Calculated properties

| Compound | Space group | Method | Result |
|---|---|---|---|
| RaBa2Br6 | I4/mmm | r2SCAN+rVV10 | strongest infrared line 97 cm⁻¹; strength of the strongest infrared line 499 km/mol per formula unit; strength per volume of all the infrared lines 2.18 km/mol per Å³; share of the strongest infrared line in the strength of all 66 %; highest vibration at Γ, without the longitudinal shift 134 cm⁻¹ |
| rhombohedral RbLu2ScO5 | #160 | G0W0 from r2SCAN (with r2SCAN's spin-orbit coupling added) | theoretical least direct gap by G0W0 with spin-orbit coupling 5.64 eV; theoretical excess of the least direct gap over the band gap by G0W0 with spin-orbit coupling 0.11 eV |